{"compound": "Ge₂BiSbSe₆", "space_group": "R3, rhombohedral", "method": "r2SCAN+rVV10", "hole mass (harmonic mean over directions) [m_e]": 0.390, "energy of mixing from GeBiSe3 and GeSbSe3 in the R-3 structure [meV/atom]": 0.064}
{"compound": "ZnAgCuGeS₄", "space_group": "I4̄, tetragonal", "method": "mBJ", "hole mass (harmonic mean over directions) [m_e]": 0.790}
{"compound": "H₂AlCl₅", "space_group": "P1, triclinic", "method": "SG4", "remark": "doubtful", "hole mass (harmonic mean over directions) [m_e]": 6.216}
{"compound": "Zn6S5Te", "space_group": "P3m1", "method": "DFT (r2SCAN)", "hole mass (harmonic mean over directions) [m_e]": 0.326}
{"compound": "SrNaAs", "space_group": "F4̄3m, cubic", "method": "DFT (LDA)", "remark": "doubtful", "hole mass (harmonic mean over directions) [m_e]": 1.116}
{"compound": "Mg6CdO7", "space_group": "R-3m", "method": "DFT-PBEsol", "remark": "doubtful: two programs disagree under PBEsol", "hole mass (harmonic mean over directions) [m_e]": 1.114}
{"compound": "AuSrBaSb", "space_group": "F4̄3m, cubic", "method": "PBEsol+D3(BJ)", "hole mass (harmonic mean over directions) [m_e]": 0.208}
{"compound": "Ga₈TeSe₇", "space_group": "P3m1, trigonal", "method": "GLLB-SC", "hole mass (harmonic mean over directions) [m_e]": 0.287}
{"compound": "ThK₂GeSeS₃", "space_group": "Pm, monoclinic", "method": "DFT (r2SCAN)", "remark": "doubtful", "hole mass (harmonic mean over directions) [m_e]": 0.684}
{"compound": "InYSe₃", "space_group": "P3m1, trigonal", "method": "r2SCAN+rVV10", "hole mass (harmonic mean over directions) [m_e]": 0.559}
{"compound": "Al₂SrC₂", "space_group": "P3̄m1, trigonal", "method": "DFT (LDA)", "hole mass (harmonic mean over directions) [m_e]": 0.473, "shear modulus (Hill average) [GPa]": 109.8, "Young's modulus (Hill average) [GPa]": 256.7, "elastic constant C11 [GPa]": 283.3, "elastic constant C12 [GPa]": 56.42}
{"compound": "Na2KAt3", "space_group": "P-3m1", "method": "DFT (r2SCAN)", "hole mass (harmonic mean over directions) [m_e]": 0.771}
{"compound": "TaLiO₂", "space_group": "P6₃/mmc, hexagonal", "method": "AK13", "hole mass (harmonic mean over directions) [m_e]": 0.759}
{"compound": "NaAlSn2O6", "space_group": "R3", "method": "SCAN", "hole mass (harmonic mean over directions) [m_e]": 3.169}
{"compound": "In₅P₄Sb", "space_group": "I4̄, tetragonal", "method": "PBEsol+D3(BJ)", "hole mass (harmonic mean over directions) [m_e]": 0.101}
{"compound": "Zn₃Cd₂Te₅", "space_group": "I4̄m2, tetragonal", "method": "DFT-PBEsol", "hole mass (harmonic mean over directions) [m_e]": 0.166, "shear modulus (Hill average) [GPa]": 19.12, "Young's modulus (Hill average) [GPa]": 50.42, "elastic constant C11 [GPa]": 76.36, "elastic constant C12 [GPa]": 23.88}
{"compound": "ZrSn2SSe5", "space_group": "P3m1", "method": "r2SCAN+rVV10", "hole mass (harmonic mean over directions) [m_e]": 0.829}
{"compound": "Ca₂Cs₄Te₃S", "space_group": "Cm, monoclinic", "method": "HSE12", "hole mass (harmonic mean over directions) [m_e]": 1.212, "highest zone-centre vibration of the computed cell [cm⁻¹]": 276.7, "energy of mixing from Cs2CaTe2 and Cs2CaS2 in the Ibam structure [meV/atom]": 3.925}
{"compound": "Li4CdN2", "space_group": "R-3m", "method": "DFT (LDA)", "hole mass (harmonic mean over directions) [m_e]": 1.144}
{"compound": "TiSc₄O₈", "space_group": "C2/m, monoclinic", "method": "DFT (r2SCAN)", "hole mass (harmonic mean over directions) [m_e]": 1.743}
{"compound": "CdB₂O₄", "space_group": "Cccm, orthorhombic", "method": "SCAN+rVV10", "remark": "doubtful", "hole mass (harmonic mean over directions) [m_e]": 1.692}
{"compound": "Ga₄SrBaO₈", "space_group": "P3̄1m, trigonal", "method": "rMS-RPBEl", "remark": "doubtful", "hole mass (harmonic mean over directions) [m_e]": 3.251}
{"compound": "SnHgAg₂Se₃S", "space_group": "Cm, monoclinic", "method": "hybrid DFT (HSE06)", "hole mass (harmonic mean over directions) [m_e]": 0.198, "energy of mixing from Ag2HgSnS4 and Ag2HgSnSe4 in the I-42m structure [meV/atom]": 1.239}
{"compound": "NbBiSr₂O₆", "space_group": "C2/m, monoclinic", "method": "DFT-PBEsol", "hole mass (harmonic mean over directions) [m_e]": 0.459, "shear modulus (Hill average) [GPa]": 50.48, "Young's modulus (Hill average) [GPa]": 134.5, "Poisson's ratio (Hill average)": 0.332, "longitudinal speed of sound in a polycrystal [km/s]": 5.550}
{"compound": "Zn₂YSbO₆", "space_group": "R3, rhombohedral", "method": "DFT-PBEsol", "remark": "doubtful", "hole mass (harmonic mean over directions) [m_e]": 4.091}
{"compound": "ZnCdMg₂Te₄", "space_group": "Pmm2, orthorhombic", "method": "DFT-PBEsol", "hole mass (harmonic mean over directions) [m_e]": 0.318, "shear modulus (Hill average) [GPa]": 14.29, "Young's modulus (Hill average) [GPa]": 38.35, "Poisson's ratio (Hill average)": 0.341, "longitudinal speed of sound in a polycrystal [km/s]": 3.530}
{"compound": "Ba₃Sb₂S₄Te₂", "space_group": "R3̄m, rhombohedral", "method": "BEEF-vdW", "hole mass (harmonic mean over directions) [m_e]": 1.773}
{"compound": "AgIrS2", "space_group": "R-3m", "method": "MGGAC", "hole mass (harmonic mean over directions) [m_e]": 0.776}
{"compound": "Al₃InP₃Sb", "space_group": "R3m, rhombohedral", "method": "DFT (r2SCAN)", "hole mass (harmonic mean over directions) [m_e]": 0.281}
{"compound": "Lu2C3N6", "space_group": "C2/m", "method": "DFT (r2SCAN)", "remark": "doubtful", "hole mass (harmonic mean over directions) [m_e]": 1.415}
{"compound": "Ga₄S₄TeSe", "space_group": "Imm2, orthorhombic", "method": "SOGGA", "remark": "doubtful", "hole mass (harmonic mean over directions) [m_e]": 1.906}
{"compound": "Be₂Cd₂S₃Se", "space_group": "Amm2, orthorhombic", "method": "mBEEF", "hole mass (harmonic mean over directions) [m_e]": 0.503}